Calculated properties

We ran GGA-PBEsol on a neutral Mo-site vacancy (next to 8 W) in Mo4TaW3 (space group Pmmm) (32 atoms per supercell) and found that its near-Fermi-level density of states (DOS, window half-width ≈ 0.4 eV) is 0.522 states/eV per atom.
When Ag4CuIn (space group Cm) is calculated with HSE, the near-Fermi-level density of states (DOS, window half-width ≈ 0.4 eV) is 0.238 states/eV per atom.
We ran HSE on substitutional Lu on the Y site (next to 4 P) in AsP2Y4 (space group P21/m) (substituted fraction x = 1/16) and found that its near-Fermi-level density of states (DOS, window half-width ≈ 0.4 eV) is 0.445 states/eV per atom.
When ScZr4 (space group C2/m) is calculated with MS-B86bl, the near-Fermi-level density of states (DOS, window half-width ≈ 0.4 eV) is 1.431 states/eV per atom.
We ran r2SCAN+rVV10 on a neutral Nb vacancy in FeNbF6 (space group Fm-3m) (32-atom cell) (remark: doubtful: the run may have ended in a false, metastable or unconverged electronic or spin state) and found that its near-Fermi-level density of states (DOS, window half-width ≈ 0.4 eV) is 0.269 states/eV per atom and its spin polarization near EF is -99.48 %.
We ran GGA-PBEsol on Ag3AuLa2Y6 (space group I4mm) and found that its near-Fermi-level density of states (DOS, window half-width ≈ 0.4 eV) is 1.077 states/eV per atom, its arithmetic mean of the Voigt and Reuss shear moduli is 27.04 GPa, its Hill Young's modulus EH is 69.04 GPa, its energy of mixing ΔE_mix (reference states: LaY3Ag2 and LaY3Au2, both in space group P4/mmm) is -1.938 meV atom⁻¹, its Poisson's ratio (Voigt–Reuss–Hill average) is 0.277 and its polycrystalline longitudinal elastic wave velocity vl is 3.525 km s⁻¹.
When a neutral C interstitial in CGe3Sn2 (space group Cm) (30 atoms per supercell) is calculated with r2SCAN+rVV10, the near-Fermi-level density of states (DOS, window half-width ≈ 0.4 eV) is 0.153 states/eV per atom.
When a neutral Ru-site vacancy in Al3CoRu2 (space group P4/mmm) (24 atoms per supercell) is calculated with HISS, the near-Fermi-level density of states (DOS, window half-width ≈ 0.4 eV) is 0.300 states/eV per atom.
We ran r2SCAN-L on Hf2Zr2TaS10 (space group P-3m1) and found that its near-Fermi-level density of states (DOS, window half-width ≈ 0.4 eV) is 0.218 states/eV per atom.
When a neutral Ni-site vacancy in GaNi2Ti2 (space group P4/mbm) (30 atoms per supercell) is calculated with GGA-PBEsol, the near-Fermi-level density of states (DOS, window half-width ≈ 0.4 eV) is 0.733 states/eV per atom.
We ran DFT-LDA on substitutional Bi on the Te site (next to 1 Ti and 2 Zr) in ordered Zr0.5Ti0.5Te2 (space group P2/m) (substituted fraction x = 1/16) and found that its near-Fermi-level density of states (DOS, window half-width ≈ 0.4 eV) is 0.476 states/eV per atom.
We ran GGA-PBEsol on Ga2GeIr4SiSr4 (space group I4mm) and found that its near-Fermi-level density of states (DOS, window half-width ≈ 0.4 eV) is 0.478 states/eV per atom and its energy of mixing ΔE_mix (reference states: Sr2Ir2GaGe and Sr2Ir2GaSi, both in space group P4mm) is -0.976 meV atom⁻¹.
When substitutional Ti on the Zr site (17-fold site) in CoSb3Zr5 (space group P63/mcm) (substituted fraction x = 1/20) is calculated with r²SCAN, the near-Fermi-level density of states (DOS, window half-width ≈ 0.4 eV) is 0.658 states/eV per atom.
When CoRu3 (space group P-6m2) is calculated with GGA-PBEsol, the near-Fermi-level density of states (DOS, window half-width ≈ 0.4 eV) is 0.945 states/eV per atom, the spin polarization near EF is -3.98 % and the maximum atom-resolved spin moment is 1.195 μB.
When substitutional Sn on the Pd site in Pd3Te8 (space group R-3) (substituted fraction x = 1/9) is calculated with WC, the near-Fermi-level density of states (DOS, window half-width ≈ 0.4 eV) is 0.549 states/eV per atom.
When Cu3PtZn4 (space group Pmma) is calculated with AM05, the near-Fermi-level density of states (DOS, window half-width ≈ 0.4 eV) is 0.291 states/eV per atom.
We ran HSE on C15NNb4Ti16 (space group Cm) and found that its near-Fermi-level density of states (DOS, window half-width ≈ 0.4 eV) is 0.288 states/eV per atom.
When AuCa2Sr (space group P4/mmm) is calculated with HSE, the near-Fermi-level density of states (DOS, window half-width ≈ 0.4 eV) is 0.750 states/eV per atom.
We ran r2SCAN+rVV10 on Cu2Ga4NiSr (space group R-3m) and found that its near-Fermi-level density of states (DOS, window half-width ≈ 0.4 eV) is 0.338 states/eV per atom.
We ran HSE06+D3(BJ) on MoS3SeV (space group P1) and found that its near-Fermi-level density of states (DOS, window half-width ≈ 0.4 eV) is 0.336 states/eV per atom.
We ran r2SCAN+rVV10 on Pd9Ti2Y (space group P4/mmm) and found that its near-Fermi-level density of states (DOS, window half-width ≈ 0.4 eV) is 0.275 states/eV per atom.
We ran WC on the neutral O interstitial in AgAl6Cu (space group Fm-3m) (32 atoms per supercell) and found that its near-Fermi-level density of states (DOS, window half-width ≈ 0.4 eV) is 0.352 states/eV per atom.
When a neutral Sb-on-Te antisite (site 2 of 3) in La2SbTe3 (space group P4/nmm) (24-atom cell) is calculated with GGA-PBEsol, the near-Fermi-level density of states (DOS, window half-width ≈ 0.4 eV) is 0.330 states/eV per atom.
We ran r²SCAN on a neutral Nb-on-Ni antisite defect in Co4NbNi (space group F-43m) (24 atoms per supercell) and found that its near-Fermi-level density of states (DOS, window half-width ≈ 0.4 eV) is 0.966 states/eV per atom, its spin polarization near EF is -32.07 % and its maximum atom-resolved spin moment is 1.760 μB.
When a neutral Na vacancy in NaPoSe2 (space group I41/amd) (32-atom cell) is calculated with HSE, the near-Fermi-level density of states (DOS, window half-width ≈ 0.4 eV) is 0.163 states/eV per atom.
When As2Ge2HfZr (space group P4mm) is calculated with GGA-PBEsol, the near-Fermi-level density of states (DOS, window half-width ≈ 0.4 eV) is 0.332 states/eV per atom.
We ran r2SCAN+rVV10 on substitutional Mg on the In site (site 3 of 5) in Ca3In12Sn (space group P4/mmm) (substituted fraction x = 1/24) and found that its near-Fermi-level density of states (DOS, window half-width ≈ 0.4 eV) is 0.441 states/eV per atom.
We ran r2SCAN+SOC on a neutral As-site vacancy in AsBi2In2Sr2 (space group C2/m) (28 atoms per supercell) and found that its near-Fermi-level density of states (DOS, window half-width ≈ 0.4 eV) is 0.371 states/eV per atom.
When Lu5Si3 (space group P63/mcm) is calculated with r2SCAN+D3(BJ)+SOC, the near-Fermi-level density of states (DOS, window half-width ≈ 0.4 eV) is 0.467 states/eV per atom.
We ran r2SCAN+rVV10+SOC on AgAu3 (space group I4/mmm) and found that its near-Fermi-level density of states (DOS, window half-width ≈ 0.4 eV) is 0.273 states/eV per atom.
We ran HSE on a neutral Ta-on-Mo antisite defect (next to 2 Mo and 6 W) in Mo3TaW8 (space group C2/m) (36 atoms per supercell) and found that its near-Fermi-level density of states (DOS, window half-width ≈ 0.4 eV) is 0.341 states/eV per atom.
When rock-salt indium(II) selenide (space group Fm-3m) is calculated with BEEF-vdW, the near-Fermi-level density of states (DOS, window half-width ≈ 0.4 eV) is 0.490 states/eV per atom.